Simulation summary

Q: What does ωB97M-V//ωB97X-D3(BJ) give for the SeI⁺ + I + 2e⁻ channel in electron ionization of gaseous SeI2 (remark: not checked against measurements)?
A: The thermochemical reaction threshold ΔE(0 K) is 10.24 eV.

Q: What does r²SCAN molecular dynamics give for the recoil ejection of SiCl from the surface of clean Si(100)-p(2×2) buckled-dimer surface after addition of 5.1 Cl atoms per nm² (1.18 nm² cell, 0 K, one simulation of a 9.406 eV kick along the outward normal to the whole SiCl unit, which is anchored by 3 Si-Si bonds and whose Si sits 1.94 Å below the top atom)?
A: The maximum slab-atom displacement d_max as the SiCl clears the surface is 1.05 angstrom.

Q: What does PBE0-D3(BJ)/SMD//B3LYP-D4 with no outer waters give for the aqueous conversion of [In(HO2)3(H2O)3] (octahedral, singlet, ligand bound by 3 O, protonated at O ×3) to [In(HO2)3(H2O)4] (pentagonal bipyramidal, singlet, ligand bound by 3 O, protonated at O ×3) (balanced by liquid water; ligand, in any protonation state: peroxide) (remark: not checked against measurements)?
A: The ΔG° at 25 °C is 27.1 kJ mol⁻¹.

Task: estimate the a collision-limit estimate on PBE0-D3(BJ) result for the gas-phase reaction NbF4(NEtMe) → NbF4 + NEtMe (remark: not checked against measurements).
Answer: log10(k∞,max/s⁻¹) at 200 °C -12.3, log10(k∞,max/s⁻¹) at 300 °C -6.7 and log10(k∞,max/s⁻¹) at 400 °C -2.8

Task: estimate the scalar-relativistic LDA result for an isolated pair of neutral Xe and Bi atoms (lowest electronic state found, relative to the separate atoms) (remark: not checked against measurements; lacks spin-orbit coupling, which matters here).
Answer: V(r = 2 Å) 9.998 eV, V(r = 2.2 Å) 4.821 eV, V(r = 2.4 Å) 2.325 eV, V(r = 2.6 Å) 1.206 eV, V(r = 2.8 Å) 0.779 eV and V(r = 3 Å) 0.455 eV

Q: What does ωB97M-V//ωB97X-D3(BJ) give for the reactant complex of the gas-phase reaction HfCpCl3 + SiF(OH)(OSiH3)2 → Hf(OSiF(OSiH3)2)CpCl2 + HCl (singlet; second reactant: a molecular model of a silanol beside a fluoride; surface modeled: silica) (remark: not checked against measurements)?
A: The ΔH(298 K) relative to separated reactants is -60.5 kJ mol⁻¹.

Task: estimate the r²SCAN-D4//PBE0-D3(BJ) result for the gas-phase reaction Pt(MeCp)Me3 + HF → PtMe3F + MeCpH (remark: not checked against measurements; the saddle lies below the separated products; the barrier from the reactants' complex may be much higher).
Answer: HTS − ΣH(separated reactants) at 298 K, one step 24.8 kJ mol⁻¹

Task: estimate the PBE0-D3(BJ) result for gaseous Cu(OiPr).
Answer: electric dipole moment 3.11 D, HOMO level -6.37 eV, computed E_LUMO − E_HOMO 3.84 eV, ZPE correction to the electronic energy 254.4 kJ mol⁻¹, S°(298 K) 339 J/(mol K) and harmonic vibrational frequency of the most intense IR band 1197 cm^-1

Task: estimate the DFT-HSE06 result for the boron–vacancy complex (B_Ge–V_Si) in zinc blende SiGe (an ordered alloy, charge 0, spin 1/2, about Cs symmetry, nucleus: Si with 4 Ge at 2.40 to 2.41 Å, 6.06 Å from the atom with the most spin).
Answer: site spin magnetisation (Voronoi-cell integration) 0.015 electrons, s-projected spin magnetization within the atom's PAW sphere 0.001 electrons and spin-up minus spin-down p occupation in the atom's PAW sphere 0.005 electrons

Task: estimate the binary-encounter-Bethe (BEB) theory on Hartree-Fock orbitals with an ωB97M-V threshold result for gaseous Si(SiCl3)Cl2 (name: dichloro(trichlorosilyl)silicon) (remark: not checked against measurements).
Answer: Maxwellian-averaged ionization rate coefficient at an electron temperature of 2 eV 4e-16 m³/s, Maxwellian-averaged ionization rate coefficient at an electron temperature of 3 eV 3.4e-15 m³/s, Maxwellian-averaged ionization rate coefficient at an electron temperature of 5 eV 2.4e-14 m³/s and Maxwellian-averaged ionization rate coefficient at an electron temperature of 10 eV 1.3e-13 m³/s

Task: estimate the PBEsol (partly with r²SCAN force constants) + T-matrix and Boltzmann transport result for indium on the tin site (In_Sn) in cassiterite (SnO2) (q = -1, n_def = 1 × 10²⁰ cm⁻³, no scattering by free carriers) (remark: the same calculation in r2SCAN missed its lab check on dopants that give free carriers; the defect's scattering is probably a little low).
Answer: κ_lat perpendicular to c at room temperature 31.2 W/(m K) and κph(300 K) along c 45.9 W/(m K)

Q: What does r²SCAN-D4//ωB97X-D3(BJ) give for the gas-phase dissociative ionization e⁻ + SiMe3(NC4H8) → SiMe2(NC4H8) + CH3⁺ + 2 e⁻ (ligand: pyrrolidino) (remark: not checked against measurements)?
A: The thermochemical reaction threshold ΔE(0 K) is 13.69 eV.

Task: estimate the DFT (LDA) result for wurtzite GaN alloyed with Li and Ti at 2.08% and 4.17% of the cation sites, respectively (fully relaxed, single Ga45Ti2LiN48 SQS) (remark: not checked against measurements).
Answer: static dielectric constant in the c-plane, strain-clamped 10.18 and ε33^S (static) 11.43

Q: What does HSE06 on r²SCAN geometries give for an In atom (bonded to 5 O and 1 H; to 5 O without the defect; 2.07 Å from the defect) at interstitial H (charge -1; as H on metal; nearest metals Zn at 1.6 Å, In at 2.1 Å, Zn at 2.6 Å, Zn at 3.2 Å and Zn at 3.2 Å) in In-Zn-O in the amorphous phase (In:Zn at. ratio 1:5) (remark: such values missed their lab check, which had only other elements; a learned potential made the glass; usually not the lowest form at this charge)?
A: The ¹¹⁵In NMR quadrupolar coupling parameter C_Q is -125 MHz.

Q: What does ωB97M-V//PBE0-D3(BJ) give for gaseous IrF4?
A: The energy of the broken-symmetry doublet relative to the quartet is 61.8 kJ mol⁻¹.

Task: estimate the RPBE result for carbon on the aluminum site (C_Al) in AuAl2 (space group Fm-3m, No. 225) (remark: not checked against measurements).
Answer: formation energy relative to the most stable C site in the extreme Au-rich limit, where a native defect has zero formation energy 1.72 eV, formation energy relative to the most stable C site in the extreme Al-rich limit, where a native defect has zero formation energy 3.40 eV and formation energy above that of the most favorable C site, for chemical potentials at the middle of their allowed range 2.26 eV

Q: What does r²SCAN-D4/SMD//B3LYP-D4 give for the reaction Si(OH)3(SiH2CH3) + H2O → SiH3(CH3) + Si(OH)4 in aqueous solution (un-ionized molecules at 1 M in pure water, without explicit solvation) (remark: checked against only a few measurements)?
A: The reaction free energy at 25 °C is -128.6 kJ mol⁻¹.

Q: What does DFT-HSE06 give for an interstitial hydrogen atom (H_i) in monoclinic HfO2 (space group P2_1/c, No. 14) (N↑ − N↓ equivalent to 0 μB at q = +1 and 1 μB at q = 0, higher-lying local minimum at q = 0) (remark: one charge is never the lowest (negative U); from an extrapolated curve; such barriers missed their lab check, and real ones can be far lower)?
A: The classical barrier to electron trapping by the defect in charge state +1, from configuration-coordinate curves is 0.09 eV and the Marcus barrier for conduction-band electron capture by the +1 charge state is 0.11 eV.

Q: What does PBEsol on rescaled r²SCAN geometries give for fluorine trapped by the silicon vacancy in Mo3Si (space group Pm-3n, No. 223) (remark: not checked against measurements)?
A: The log10 of the vacancy-to-host-atom ratio at which half of the fluorine is trapped at 100 °C is -44.2, the log10 of the vacancy-to-host-atom ratio at which half of the fluorine is trapped at 400 °C is -24.9 and the log10 of the vacancy-to-host-atom ratio at which half of the fluorine is trapped at 800 °C is -15.9.

Task: estimate the TASK on r²SCAN+rVV10 geometries result for 2H-WSe2 (space group P63/mmc) with Nb replacing 4.17% of the W atoms (6.7×10²⁰ cm⁻³) (layered crystal in bulk form, neutral dopant superlattice, r2SCAN+rVV10 cell parameters of the undoped host, SOC excluded) (remark: not checked against measurements).
Answer: computed bandgap of the undoped material 1.395 eV

Q: What does r²SCAN + T-matrix and Boltzmann transport give for an interstitial fluorine atom (F_i) in ZnInGaO4 (space group R3m, No. 160) (single-mode RTA at T = 300 K, ordered approximant, net defect charge -1 e, 1×10²⁶ defects/m³, e-ph scattering omitted) (remark: this method missed its lab check on dopants that give free carriers; the defect's scattering is probably a little low; the real, disordered material conducts heat much less well)?
A: The phonon frequency at 50% cumulative lattice thermal conductivity is 1.5 THz and the phonon MFP Λ at κ_cum/κL = 50% is 230 nm.

Q: What does r²SCAN+rVV10 give for the reaction [C4H7O]* + Mo(NtBu)2(NMe2)2 → NMe2* + [C4H7O]Mo(NtBu)2(NMe2)* (Mo(NtBu)2(NMe2)2 = bis(tert-butylimido)bis(dimethylamido)molybdenum) at a full inhibitor layer of butanal (bound by butanal → C4H7O* + ½ H2; 4.0 per nm²), less one molecule per cell, on bare W(110) (1.48 nm² cell) (remark: not checked against measurements)?
A: The reaction energy to the adsorbed products, relative to the separated reactants is -0.43 eV.

Q: What does r²SCAN+rVV10 give for the etch step *NH + HBr(g) → Br (on 1 Ga) + *NH-H (HBr splitting its H-Br bond; once the site has reacted with 1 HBr) on GaN(10-10) (clean surface) (0.99 nm² slab model)?
A: The ΔE_ZPE, adsorbed reactant to TS is -0.07 eV, the ΔZPE (separated reactants → TS) is -0.03 eV, the zero-point contribution to the adsorption energy of the reactant is 0.04 eV and the ΔZPE of reaction, from isolated reactants to product is 0.16 eV.

Q: What does scalar-relativistic r²SCAN give for an isolated pair of neutral Rh and Te atoms (lowest electronic state found, the interaction energy over the bare nuclei's repulsion) (remark: not checked against measurements)?
A: The screening function at an interatomic distance of 0.8 Å is 0.0154, the screening function at an interatomic distance of 0.9 Å is 0.0109, the screening function at an interatomic distance of 1 Å is 0.00780, the screening function at an interatomic distance of 1.1 Å is 0.00557, the screening function at an interatomic distance of 1.2 Å is 0.00390 and the screening function at an interatomic distance of 1.3 Å is 0.00268.

Q: What does DFT-r2SCAN give for an In atom (bonded to 6 O; 2.60 Å from the defect) at interstitial H (charge +1; as a hydroxyl; nearest metals In at 2.6 Å, In at 2.7 Å, In at 2.8 Å, Ga at 2.8 Å and In at 2.9 Å) in a-InGaZnO (In:Ga:Zn = 3:1:2) (remark: not checked against measurements; a learned potential made the glass; without the cell's charged background, about 0.2 eV higher per unit of positive charge; with the core hole its sign may differ)?
A: The initial-state chemical shift of the In 1s binding energy from its mean in the defect-free film is -0.02 eV and the initial-state In 1s core-level shift (CLS) from the same atom's binding energy in the pristine structure is 0.25 eV.

Q: What does HSE06 on r²SCAN+rVV10 geometries give for orthorhombic antipolar HfO2 (space group No. 61, Pbca) containing lutetium on 12.5% and tantalum on 12.5% of its cation sites (fully relaxed, single Hf24Lu4Ta4O64 SQS) (remark: not checked against measurements)?
A: The computed band gap Eg (counting any defect levels) is 5.13 eV.

Q: What does CCSD(T)//PBE0-D3(BJ) give for the gas-phase reaction IrCp(CO)(NMe3) → IrCp(CO) + NMe3 (remark: not checked against measurements; a ground state's spin is unsure)?
A: The bond dissociation enthalpy (BDE) at 298 K is 180.9 kJ mol⁻¹.

Task: estimate the r²SCAN+rVV10//rev-vdW-DF2 result for cleavage of fluorine from surface-bound AlH(CH3)F, with AlH(CH3) and F both staying adsorbed, on Al3Ta(110) terminated by aluminum (remark: the same calculation in rev-vdW-DF2 missed its lab check; the top lies below the separated reactants or products).
Answer: activation energy from the adsorbed reactant 0.69 eV and transition-state energy referenced to the vapour-phase reactant -1.62 eV

Task: estimate the rev-vdW-DF2 result for the reaction RhCl(CO)2* → RhCl(CO)* + CO* on Rh(111) (remark: this method puts whole depositions too far uphill).
Answer: ΔEr (each adsorbed species calculated separately) -0.39 eV

Task: estimate the r²SCAN+rVV10//rev-vdW-DF2 result for the reaction Ir(Me-amd)(CO)2* + H* → Ir(CO)2* + HMe-amd* on Ir(111) (HMe-amd: N,N'-dimethylacetamidine, Me-amd: N,N'-dimethylacetamidinate) (remark: the same calculation in rev-vdW-DF2 missed its lab check; DFT didn't follow the whole path).
Answer: transition-state energy relative to the separately adsorbed reactants 1.11 eV

Q: What does ωB97M-V/SMD//B3LYP-D4 give for the sixth transition state in the aqueous cleavage of the Si-N bond of Si(NH2)2(OH)-NHSiH3 (a cluster model of silicon nitride) by water (helped by H3PO4) (3 further explicit waters, etchant at 1 mol/L, associative path; at this point: H transfer)?
A: The Si-N WBO (bond to leaving group) is 0.61, the charge of the central Si in Knizia's intrinsic atomic orbital scheme is 1.82 e and the IAO partial charge of the leaving nitrogen atom is -1.05 e.

Q: What does DFT (LDA) give for tetragonal (P42/nmc) HfO2 with uncompensated O vacancies on 3.12% of the O sites (supercell of Hf32O62, σij = 0 for all components) (remark: the same calculation in r2SCAN+rVV10 missed its lab check)?
A: The energy relative to the polar o-phase (Pca2_1) is 61.9 meV per formula unit.